* orthorhombic Mn2PtO6 (No. 60): PBEsol+DMFT at 600 K with no U on the anions photon energy at which an insulator's DMFT absorption coefficient reaches 5 μm⁻¹ 1.3 eV, DMFT absorption coefficient at 633 nm 22.1 per μm, DMFT reflectance at 633 nm 34 %, paramagnetic band gap in the DMFT optical calculation 1.0 eV, solar-weighted absorptance of the 200-nm-thick insulator film from dynamical mean-field theory 74 %
* orthorhombic Nb2V4O9 (No. 60): r²SCAN+DMFT at 600 K with no U on the anions photon energy at which an insulator's DMFT absorption coefficient reaches 5 μm⁻¹ 1.8 eV, DMFT solar absorptance of a 200 nm film 47 %, DMFT absorption coefficient at 633 nm 6.5 per μm, DMFT reflectance at 633 nm 21 %, paramagnetic band gap in the DMFT optical calculation 1.5 eV